Simulation summary

| compound | space group | system | theory | remark | result |
|---|---|---|---|---|---|
| trigonal ordered Na0.5Li0.5BeAs(11-20) | P-3m1 | thickness t = 7.6 Å | DFT (LDA) | - | valence band maximum below the vacuum level 4.7 eV |
| cubic KBaSb | F-43m | Si_Sb, on 1 of 8 sublattice sites | DFT-r2SCAN | doubtful | largest on-site spin moment 0.544 μ_B |
| hexagonal Ti4GeC2Bi(11-20) | P-6m2 | thickness t = 6.3 Å | DFT-PBEsol | - | vacuum work function 3.6 eV |
| tetragonal ordered Ga0.75Al0.25As | P-4m2 | S_As (next to 2 Al and 2 Ga), on 1 of 16 sublattice sites | SOGGA | doubtful | ΔE_sub 0.1 eV |
| rhombohedral W4Mo3 | R3m | - | DFT-PBEsol | - | single-crystal elastic constant C33 484.8 GPa; single-crystal elastic constant C44 157.4 GPa; VRH Poisson's ratio 0.293; polycrystalline P-wave velocity 5.661 km/s; polycrystalline shear wave velocity 3.060 km/s; θ_D from elastic constants 407.5 K |
| Zr6TiC7 | C2/m | Sc substituting for Zr (site 1 of 3), 1 in 18 | PET-OMAD-S (machine-learned potential) | - | ΔE_sub 1.1 eV |
| As2O3 | - | neutral O vacancy (site 1 of 3) in a sheet, 20-atom cell | DFT-PBEsol | - | electron affinity (EA) 2.6 eV |
| orthorhombic platinum digermanide (PtGe2) | Pnnm | (110) slab, thickness t = 12.7 Å | DFT-HSE06 | - | vacuum work function 4.4 eV |
| B1 magnesium selenide | - | Ir_Mg, on 1 of 16 sublattice sites | TPSS | - | computed HOMO-LUMO gap 0.000 eV |
| monoclinic Mg2PdAu8(001) | C2/m | thickness t = 18.6 Å | DFT-PBEsol | - | vacuum work function 4.8 eV |
| RbKFe2Se4 | C2 | Sb substituting for Se (5-fold site), 1 in 16 | r2SCAN+rVV10 | - | ΔE_sub 2.3 eV |
| tetragonal WIr(110) | P4/mmm | thickness t = 11.7 Å | WC | - | vacuum work function 4.8 eV |
| MnS6F2 | C2/m | sheet, 2 layers | HSE06+D3 | not the ground state | average nearest-neighbour interatomic distance 2.077 angstrom; geometric thickness (center to center of the outermost atoms) 8.800 angstrom; average interlayer spacing 5.501 angstrom |
| tin monoselenide (SnSe) | - | Sb_Sn in a sheet, on 1 of 18 sublattice sites | DFT-HSE06 | doubtful | total spin moment m_s of the cell 1 μ_B; largest on-site spin moment 0.252 μ_B |
| orthorhombic ordered YGa0.75Al0.25 | Pmm2 | - | r2SCAN+SOC | - | electronic density of states near the Fermi level (within about 0.4 eV) 0.709 states/eV per atom |
| CaRhCoP2 | I-4m2 | neutral P-on-Rh antisite, 25-atom cell | DFT-r2SCAN | - | electronic density of states near the Fermi level (within about 0.4 eV) 0.422 states/eV per atom; spin polarisation in the vicinity of the Fermi level 3.83 %; total spin moment m_s of the cell 5.256 μ_B; largest on-site spin moment 1.129 μ_B |